Computed values

compound & space group & case & method & shortest interatomic distance d(W–W) at the highest stress for pairs that were neighbours before straining [angstrom] & largest separation of initially neighboring tungsten atoms at the highest stress reached [angstrom] & shortest interatomic distance d(W–Si) at the highest stress for pairs that were neighbours before straining [angstrom] & maximum W–Si bond length at peak stress (bonds as defined in the unstrained crystal) [angstrom] \\
\hline
W & Im-3m & ordered alloy with Si on 1 of 16 W sites, neutral W15Si cell of symmetry Pm-3m, in tension along [100], other stresses relaxed & r²SCAN & 2.78 & 3.60 & 2.78 & 3.59 \\